DFT results

Compound; System; Method; Remark; Shortest pseudocubic lattice parameter [angstrom]; Intermediate axis length of the pseudocubic unit cell [angstrom]; Largest pseudocubic lattice parameter [angstrom]
polar orthorhombic (Pca21) Hf0.5Zr0.5O2 with Y on 6.25% of the cation sites and compensating vacancies on 1.56% of the O sites; epitaxially strained to the (001) plane of the polar phase at -1% biaxial strain, in its own lowest-energy orientation, single Hf15Zr15Y2O63 SQS; r2SCAN+rVV10; not checked against measurements; 5.004; 5.126; 5.210
erbium-doped o-HfO2 (Pbcn), dopant content 6.25% of cation sites, compensating oxygen-vacancy content 1.56% of oxygen sites; stress-free, Hf30Er2O63 SQS supercell, one configuration; r2SCAN; not checked against measurements; 4.940; 5.233; 5.718
tetragonal (P42/nmc) HfO2 with Gd on 6.25% of the cation sites, Si on 3.12% of the cation sites and compensating vacancies on 1.56% of the O sites; stress-free, one quasi-random Hf29Gd2SiO63 cell; PBEsol; "not checked against measurements; the tetragonal cell is distorted, and is tetragonal only on average"; 5.073; 5.106; 5.157
ZrO2:B (12.5 cat%) in the monoclinic P21/c phase with compensating V_O on 3.12% of sites; stress-free, Zr28B4O62 SQS supercell, one configuration; LDA; not checked against measurements; 5.097; 5.129; 5.245
Sn:ZrO2, monoclinic P21/c, with Sn on 3.12% of cation sites and uncompensated V_O on 1.56% of O sites; stress-free, Zr31SnO63 SQS supercell, one configuration; HSE06; not checked against measurements; 5.139; 5.206; 5.323
polar orthorhombic (Pca21) HfO2 with Sr on 3.12% of the cation sites and compensating vacancies on 1.56% of the O sites; epitaxially strained to the (001) plane of the polar phase at 0% biaxial strain, in its own lowest-energy orientation, single Hf31SrO63 SQS; LDA; not checked against measurements; 4.982; 5.020; 5.193
tetragonal (P42/nmc) HfO2 with uncompensated O vacancies on 6.25% of the O sites; fully relaxed Hf32O60 supercell; LDA; "not checked against measurements; the tetragonal cell is distorted, and is tetragonal only on average"; 5.004; 5.005; 5.086
antipolar o-Hf0.5Zr0.5O2 (Pbca) with Ge substituted at 6.25% of the cation sites; epitaxially strained to the (001) plane of the polar phase at -1% biaxial strain, in its own lowest-energy orientation, single Hf15Zr15Ge2O64 SQS; PBEsol; not checked against measurements; 4.964; 5.055; 5.214
monoclinic (P21/c) Hf0.5Zr0.5O2 with La on 6.25% and Ga on 6.25% of cation sites and compensating vacancies on 3.12% of O sites; stress-free, Hf14Zr14La2Ga2O62 SQS supercell, one configuration; HSE06; not checked against measurements; 5.158; 5.196; 5.322
HfO2:Ca (3.12 cat%) in the monoclinic P21/c phase with compensating V_O on 1.56% of sites; stress-free, Hf31CaO63 SQS supercell, one configuration; PBEsol; not checked against measurements; 5.109; 5.180; 5.283
Ca-substituted Pbca Hf0.5Zr0.5O2 (antipolar orthorhombic), Ca/(all cations) = 3.12%, compensating O vacancy site fraction = 1.56%; epitaxially strained to the (111) plane of the polar phase at +3% biaxial strain, in its own lowest-energy orientation, single Zr16Hf15CaO63 SQS; r2SCAN+rVV10; not checked against measurements; 5.102; 5.140; 5.316
La-W co-doped m-Hf0.5Zr0.5O2 (P21/c), 12.5 cat% La and 6.25 cat% W; stress-free, Hf13Zr13La4W2O64 SQS supercell, one configuration; LDA; "not checked against measurements; the monoclinic phase is strongly distorted"; 5.121; 5.163; 5.379
polar orthorhombic (Pca21) Hf0.5Zr0.5O2 with Mg on 3.12% of the cation sites and compensating vacancies on 1.56% of the O sites; epitaxially strained to the (001) plane of the polar phase at -2% biaxial strain, in its own lowest-energy orientation, single Zr16Hf15MgO63 SQS; r2SCAN; not checked against measurements; 4.948; 5.153; 5.279
ZrO2 (T phase, P42/nmc symmetry); lattice-matched to the polar phase's (001) plane under +1% biaxial strain, in its own preferred orientation by energy; r2SCAN+rVV10; not checked against measurements; 5.057; 5.111; 5.323
polar o-phase of HfO2 (Pca2₁); lattice-matched to the polar phase's (011) plane under +2% biaxial strain, in its own preferred orientation by energy; LDA; not checked against measurements; 4.981; 5.013; 5.286
tetragonal (P42/nmc) Hf0.5Zr0.5O2 with La on 6.25% of the cation sites and P on 6.25% of the cation sites; stress-free, one quasi-random Hf14Zr14La2P2O64 cell; r2SCAN+rVV10; "not checked against measurements; the tetragonal cell is distorted, and is tetragonal only on average"; 5.102; 5.126; 5.212
polar Pca2₁ phase of HfO2 with 6.25 cat.% Si; epitaxially strained to the (111) plane of the polar phase at +2% biaxial strain, in its own lowest-energy orientation, single Hf30Si2O64 SQS; r2SCAN+rVV10; "not checked against measurements; the best-oriented polar phase is strongly distorted"; 5.029; 5.035; 5.316
ZrO2 in the tetragonal P42/nmc structure with Sr replacing 3.12% of the cations, charge-balanced by vacancies on 1.56% of the O sites; epitaxially strained to the (111) plane of the polar phase at +1% biaxial strain, in its own lowest-energy orientation, single Zr31SrO63 SQS; r2SCAN; "not checked against measurements; the tetragonal cell has distorted in this method"; 5.128; 5.134; 5.249
non-polar orthorhombic HfO2 (space group Pbcn) co-doped with 6.25 cat.% Lu and 6.25 cat.% Ta; stress-free, Hf28Lu2Ta2O64 SQS supercell, one configuration; PBEsol; not checked against measurements; 4.908; 5.204; 5.723
cation–anion co-doped tetragonal Hf0.5Zr0.5O2 (P42/nmc) with Sc on 6.25% of cation sites and F on 3.12% of anion sites; stress-free, Hf15Zr15Sc2O62F2 SQS supercell, one configuration; HSE06; not checked against measurements; 5.072; 5.074; 5.201
ZrO2 in the tetragonal P42/nmc structure with Cd replacing 3.12% of the cations, charge-balanced by vacancies on 1.56% of the O sites; stress-free, Zr31CdO63 SQS supercell, one configuration; PBEsol; not checked against measurements; 5.076; 5.076; 5.174
monoclinic (P21/c) ZrO2 with uncompensated vacancies on 3.12% of the O sites; clamped to the polar phase's (111) plane at +2% biaxial strain, in its own lowest orientation, Zr32O62 cell; PBEsol; not checked against measurements; 4.949; 5.109; 5.332
tetragonal (P42/nmc) ZrO2 with Si on 6.25% of the cation sites and Sn on 6.25% of the cation sites; stress-free, one quasi-random Zr28Si2Sn2O64 cell; r2SCAN; "not checked against measurements; the tetragonal cell is distorted, and is tetragonal only on average"; 5.063; 5.075; 5.280
antipolar orthorhombic Hf0.5Zr0.5O2 (Pbca) with 12.5 cat.% Gd, 6.25 cat.% Ge and charge-compensating oxygen vacancies (3.12% of O sites); stress-free, Hf13Zr13Gd4Ge2O62 SQS supercell, one configuration; LDA; not checked against measurements; 5.008; 5.068; 5.198